TiPtAl2 (space group P3m1) / r2SCAN / bulk modulus: 136 GPa
gamma-molybdenum monocarbide (space group P-6m2) / PET-OMAD-S (machine-learned potential) / bulk modulus: 324 GPa
zinc-blende InP (space group F-43m), at 2 GPa / LDA / bulk modulus: 80 GPa; vs experiment: InP (F-43m) at ambient pressure: bulk modulus = 72.47 GPa
Al2NP (space group P-4m2) / PBEsol / bulk modulus: 125 GPa